* CoNiAl (space group P3m1), (10-10) in-plane biaxial strain of -2.25%: DFT-PBEsol density of states N(E) averaged over approximately EF ± 0.2 eV 1.061 states/eV per atom, avg. Fermi velocity vF 2.190 10⁵ m/s, spin polarisation in the vicinity of the Fermi level -33.45 %, largest on-site spin moment 0.839 μB, mean in-plane normal stress in the tension-positive convention -7.062 GPa
* TaTiSi2 (space group Cmmm): DFT-PBEsol density of states N(E) averaged over approximately EF ± 0.2 eV 0.509 states/eV per atom
* WMoN2 (space group P63/mmc), +1.5% biaxial strain in the (0001) plane: DFT-PBEsol density of states N(E) averaged over approximately EF ± 0.2 eV 0.359 states/eV per atom, strain energy per atom 10.18 meV/atom, mean in-plane normal stress in the tension-positive convention 10.92 GPa
* Au5Ag2 (space group R-3m), +1.5% biaxial strain in the (0001) plane, other dimensions held: DFT-PBE density of states N(E) averaged over approximately EF ± 0.2 eV 0.293 states/eV per atom, strain energy per atom 6.857 meV/atom, mean in-plane normal stress in the tension-positive convention 3.918 GPa
* CdRuP2 (space group R3m): DFT-PBE (remark: doubtful: the average over energy may be far from the value at the Fermi level itself, and can even change the other way) density of states N(E) averaged over approximately EF ± 0.2 eV 0.832 states/eV per atom
* CoNiSi (space group F-43m): DFT (LDA) density of states N(E) averaged over approximately EF ± 0.2 eV 1.551 states/eV per atom, avg. Fermi velocity vF 2.036 10⁵ m/s, spin polarisation in the vicinity of the Fermi level -57.71 %, largest on-site spin moment 0.896 μB
* Si2CrMo2N5 (space group R3m): DFT-PBEsol (remark: not the ground state; doubtful) density of states N(E) averaged over approximately EF ± 0.2 eV 0.447 states/eV per atom, largest on-site spin moment 1.557 μB
* L12 TaIr3 (space group Pm-3m): MS2 density of states N(E) averaged over approximately EF ± 0.2 eV 0.324 states/eV per atom, avg. Fermi velocity vF 6.462 10⁵ m/s